Computed values

Compound, Space group, System, Method, Remark, Result
monoclinic zirconium(IV) oxide, #14, "Ir incorporated on the Zr sublattice, charge -2, spin 1/2, about C1 symmetry, nucleus: Zr with 7 O at 2.06 to 2.29 Å and 1 Ir at 2.83 Å, 2.83 Å from the atom with the most spin", r2SCAN on HSE06 geometries, hardly checked against measurements for such a metal; this charge is never the stable one; the isotropic part lacks core polarization; in a test radical the isotropic part was over 25% off the all-electron value, axial hyperfine parameter b of ⁹¹Zr (defined by A∥ = a + 2b) 0.43 MHz
"indium gallium oxide (amorphous, 1 In per 2 Ga)", -, "O atom (bonded to 3 Ga; 2.37 Å from the defect) at an O vacancy holding one H (charge +1; as H on metal; the missing O was bonded to 3 Ga; nearest metals Ga at 1.9 Å, Ga at 2.3 Å, Ga at 2.7 Å, Ga at 2.9 Å and Ga at 2.9 Å)", r2SCAN, such values missed their lab check; a learned potential made the glass, ¹⁷O QCC (C_Q) 6.84 MHz; electric field gradient asymmetry parameter 0.22
α-Al2O3, R-3c, "F on O's site next to F on O's site, charge -1, spin 1/2, about C1 symmetry, nucleus: F with 3 Al at 1.83 to 2.11 Å and 1 F at 2.06 Å, part of the defect, 3.01 Å from the atom with the most spin", PBEsol on HSE06 geometries, this charge is never the stable one, spin-up minus spin-down electron count in the atom's Voronoi cell 0.000 electrons
H/diamond(110), -, "reaction H* + H* → H2(g) (recombinative desorption) at two bonded surface atoms (C-H and C-H), 1.07 nm² cell", HSE06-D3(BJ)//r2SCAN+rVV10, r2SCAN+rVV10 missed its lab check on barriers; a spin crossing wasn't calculated; its electronic state is in doubt; the saddle may be that of another motion, "activation energy barrier (Ea) 4.24 eV; Ea,rev (from adsorbed products) 0.65 eV"
monoclinic HfO2, P21/c, "Sc on Hf's site next to Zr on Hf's site, charge -1, atom: O with 1 Zr at 2.02 Å, 1 Sc at 2.07 Å and 1 Hf at 2.10 Å, 2.0 Å from the defect", PBEsol ΔSCF on r2SCAN geometries, such values missed their lab check, O 1s core-level shift relative to the same site in the perfect crystal -0.53 eV; ΔEB(O 1s) relative to the perfect-crystal O site average -0.76 eV
bare Ir(111), -, "ordered monolayer of the phosphonic acid C6H7O3P (R-PO(OH)2 → RPO3H* + ½ H2, R = phenyl), 3.93 molecules per nm², 2 per cell", r2SCAN+rVV10 on rev-vdW-DF2 geometries, this kind of calculation missed its lab check; such changes were mostly too negative, work function shift relative to the uncoated surface -2.15 eV
amorphous In-Ga oxide (In:Ga = 1:1), -, "O atom (of a hydroxyl; neighbours Ga at 2.10 Å (which has 5 O), In at 2.19 Å (6 O), In at 2.28 Å (6 O); H at 0.975 Å; 0.98 Å from the defect) at interstitial H (charge +1; as a hydroxyl; nearest metals In at 2.5 Å, Ga at 2.7 Å, In at 2.7 Å, In at 2.8 Å and Ga at 2.9 Å)", r2SCAN ΔSCF, "a learned potential made the glass; without the cell's charged background, about 0.2 eV higher per unit of positive charge", XPS chemical shift ΔEb of the O 1s level relative to its mean in the defect-free film 1.31 eV
Cu, Fm-3m, "Sc migration by the vacancy mechanism, on Cu's site, paired with a vacancy of Cu", optB86b-vdW on r2SCAN geometries, not checked against measurements, "migration energy for three-dimensional diffusion 0.65 eV; E_saddle,max (solute hops) − E_min (solute–vacancy pair) 0.23 eV; vacancy–solute binding energy, positive for attraction 0.23 eV"
Rh(Me-amd)(CO)₂(g) + PH₃(g) → Rh(PH₂)(CO)₂(g) + HMe-amd(g), -, "HMe-amd: N,N'-dimethylacetamidine, Me-amd: N,N'-dimethylacetamidinate", ωB97X-D3(BJ), -, length of the newly formed Rh–P bond in the first product 2.27 Å; Mayer bond order (MBO) of the newly formed Rh–P bond in the first product 0.99; charge on Rh in the first product from Hirshfeld population analysis 0.16 e; r_H–N (new bond in product 2) 1.00 Å; Mayer bond order of the second product's new hydrogen–nitrogen bond 0.97
(0001) surface of β-Si₃N₄ bearing 6.0 NH₂ and 6.0 NH per square nanometer, -, "band of the umbrella of CH3 bonded to N (2 modes per cell) at the reacting site after the step N-H* + Mo(NtBu)2(NMe2)2 → N-Mo(NtBu)2(NMe2)* + HNMe2, 1.5 nm² cell", r2SCAN+rVV10, such values missed their lab check in r2SCAN+rVV10; the product may have lower forms, lowest harmonic normal-mode frequency within the band 1417 cm-1; highest harmonic frequency in the band 1441 cm-1
amorphous InGa₃Zn₂O₈ capped with amorphous Al₂O₃, -, Al atom (bonded to 4 O at 1.77 to 2.01 Å and 1 N at 2.01 Å; bonded to the added N; 0.1 Å into the amorphous InGa3Zn2O8 from the interface) at N on O's site with added H (charge 0; 1.0 Å into the amorphous InGa3Zn2O8 from the interface) in a stack, r2SCAN ΔSCF on HSE06 geometries, atoms' shifts narrowly missed their lab check; one small model of the interface; the frozen core made Al's shifts 12% off in test molecules, Al 2p BE shift vs. the same atom without the defect -0.10 eV
rutile TiO2, P42/mnm, "Mg on Ti's site next to interstitial H, charge 0, spin 1/2, about C1 symmetry, nucleus: O with 1 Mg at 2.09 Å and 2 Ti at 2.09 Å, with the most spin", DD-PBE0 on HSE06 geometries, this charge is never the stable one, isotropic hyperfine interaction with the oxygen-17 nucleus -39.2 MHz; A_dip(¹⁷O) (A∥ = A_iso + 2A_dip) -123 MHz; nuclear quadrupole coupling constant of ¹⁷O -13.9 MHz; spin-up minus spin-down electron count in the atom's Voronoi cell 0.838 electrons
A-type lanthanum sesquioxide, -, "Si incorporated on the La sublattice, charge 0, spin 1/2, about Cs symmetry, nucleus: La with 7 O at 2.33 to 2.76 Å, 3.86 Å from the atom with the most spin, mean of 2 alike", r2SCAN on HSE06 geometries, this charge is never the stable one; probably depends on the cell's size, spin-up minus spin-down electron count in the atom's Voronoi cell 0.007 electrons
β-gallium sesquioxide, -, "Fe–Ca complex (Fe_Ga–Ca_Ga), charge +1, spin 3/2, on the Ga site with 6 O at a mean 2.00 Å and the Ga site with 6 O at a mean 2.00 Å, about C1 symmetry, nucleus: O with 1 Fe at 1.87 Å and 2 Ga at 1.89 to 1.93 Å, 1.87 Å from the atom with the most spin", r2SCAN on HSE06 geometries, the ground state is unsure; in a test radical the isotropic part was over 25% off the all-electron value, isotropic hyperfine interaction with the oxygen-17 nucleus -7.08 MHz; A_dip(¹⁷O) (A∥ = A_iso + 2A_dip) -4.76 MHz
a-InGaZnO₄ with OH coverage of 6.9 nm⁻², -, "O atom (in C8H19N2OW; bonded to H and W; accepting an H bond from O) of the adsorbed product of the step O-W(NtBu)2(NMe2)* + H2O → O-W(NtBu)2(OH)* + HNMe2 (earlier: W(NtBu)2(NMe2)2 binds at O-H and loses NMe2 as HNMe2), coverage 0.86 per nm²", r2SCAN ΔSCF on r2SCAN+rVV10 geometries, "not checked against measurements; one small patch, and a learned potential made the glass; the surface is metastable, as it has a lower form; the product may have lower forms", "O 1s CLS relative to O coordinated to 2 H in an isolated H₂O molecule -3.33 eV; O 1s initial-state shift vs. O bound to 2 H in H₂O(g) 0.13 eV; O 1s core-level shift minus its initial-state part, relative to O bonded to 2 H in gas-phase H₂O -3.46 eV"
MgSiO₃ in the amorphous state, -, "one H2O molecule, at one cell's lowest site, centred 2.45 Å from the nearest atom of the undisturbed glass, closest contact H to O 1.81 Å, at rest", r2SCAN+rVV10, "a learned potential made the glass; bonds of the glass change; for the intact gas, which may also react with the glass", 7th highest harmonic frequency of the guest (host atoms fixed) 330 cm-1; 8th highest harmonic frequency of the guest (host atoms fixed) 250 cm-1; 9th highest harmonic frequency of the guest (host atoms fixed) 190 cm-1